First-principles data

compound; space group; case; functional; remark; result
Al4PAsSb2 (11-20) surface; P3m1; d_slab = 6.2 Å; LDA; doubtful: it includes the strain energy of another functional's geometry; E_surf 0.7 J m-2
U2SiGeO8; C2; -; r²SCAN; -; "net spin magnetisation per cell 8.002 Bohr magnetons; largest on-site spin moment 2.037 Bohr magnetons"
La4PtSeS2; P2/m; P_Se center, 1 in every 4 substituted; r²SCAN; -; "a 7.397 Å; b-axis lattice constant 4.176 Å; length of lattice vector c 7.447 Å; avg. dopant–NN distance (6 neighbors) 2.974 Å; relative change in volume per atom -0.228 %"
Mg4YAg; Pmma; -; GGA-PBEsol; -; bulk modulus B 49 GPa